Computed values

Compound, Space group, Case, Functional, Remark, Result
protonolysis reaction Sn(CH₃)₄ + CH₃C(O)OH → Sn(CH₃C(O)O)(CH₃)₃ + CH₄ in the gas phase, -, -, ωB97M-V//ωB97X-D3(BJ), this method missed its lab check on activation energies, "ΔH‡ (298 K, singlet path, vs. separated reactants) 100.4 kJ mol⁻¹"
a Ga vacancy near the interface of Al2O3 on Ga-terminated GaAs(001), -, "9.0 Å into the GaAs from interface 2, the lower cation-terminated (001) face of GaAs against Al2O3, at a site bonded to 4 As, Fermi level at the VBM of GaAs, against α-Ga", HISS, one site in one model; the defect moves or rebonds away from this site; not converged with the cell's size; a hybrid's energy for a metal is a doubtful reference; not checked against measurements, E^f (q = +1) 3.66 eV; E^f (q = 0) 4.84 eV
monoclinic HfO₂, #14, "copper–yttrium complex (Cuᵢ–Y_{Hf}), charge -1, spin 1/2, about C1 symmetry, nucleus: Hf with 7 O at 2.04 to 2.26 Å, 4.28 Å from the atom with the most spin", PBEsol on HSE06 geometries, this charge is never the stable one, net spin within the atom's Voronoi cell 0.024 electrons
the reaction SiBrI3* → SiBrI2* + I* on Si/Ti-terminated C54-TiSi2(131) (axes a < b < c), -, -, harmonic transition-state theory on r²SCAN+rVV10//rev-vdW-DF2, the same calculation in rev-vdW-DF2 missed its lab check on barriers; it probably has a faster way to split; an earlier saddle may be higher; a reactant or product has no intact minimum; further bonds break past the saddle, "log10(k_rev/s⁻¹) at 300 °C, per site at unit coverages 2.2"
(111) superlattice composed of the perovskites SrZrO₃ and BaZrO₃, -, "period of 1 + 1 cation planes, relaxed to zero stress", r²SCAN+rVV10, not checked against measurements, formation energy relative to 0.5 perovskite SrZrO₃ + 0.5 perovskite BaZrO₃ 66.0 meV per formula unit
amorphous oxide of In and Zn in the atomic ratio 1:5, -, "Zn atom (bonded to 4 O; 2.90 Å from the defect) at interstitial H (charge +1; as a hydroxyl; nearest metals Zn at 2.2 Å, Zn at 2.4 Å, Zn at 2.6 Å, Zn at 2.7 Å and In at 2.8 Å)", r2SCAN, such values missed their lab check; a learned potential made the glass, nuclear quadrupole coupling constant C_Q of ⁶⁷Zn -20.7 MHz; EFG asymmetry parameter η 0.36
"O-terminated TiN(111) (1 ML of O on the sites of the next N layer, with H on one third of the O atoms)", -, "In atom (in C2H6In; bonded to 2 C, and to 2 O of the surface) of the adsorbed product of the step O-H* + InMe3 → O-InMe2* + CH4, adsorbed at an areal density of 1.08/nm²", r²SCAN on r²SCAN+rVV10 geometries, an idealized termination; the product may have lower forms, "Bader charge on In in the ground state 1.41 e; final-state partial charge on In from Bader analysis, including the charge of the core hole 1.69 e; Bader electron gain ΔN of the adsorbate in response to core ionization (overestimates the transferred charge) 0.57"
"GaN(101̄0), initially unterminated, after 6.1 N/nm² were exchanged for 3 F each", -, "reaction N(surface) + 3/2 F2(g) → 3 F(surface) + 1/2 N2(g), periodic surface cell, 0.99 nm² in area", rev-vdW-DF2//r²SCAN+rVV10, "not checked against measurements; a rebuilt layer, which a real surface needn't reach", mean differential reaction energy over the range from zero to this coverage -10.11 eV